Simulation summary

| Formula | Symmetry | System | Functional | Result |
|---|---|---|---|---|
| InS | Pnnm | -1% biaxial strain in the (100) plane | GGA-PBEsol | static relative permittivity 17.4 |
| HfRhCo4 | F-43m, No. 216 | - | r²SCAN | E_f -0.29 eV atom⁻¹ |
| Rb4H4TeSSe2 | Cm, No. 8 | - | optPBE-vdW | calculated Eg 2.59 eV |
| TiIrRhGa | F-43m, No. 216 | - | MS0 | E_f -0.87 eV atom⁻¹ |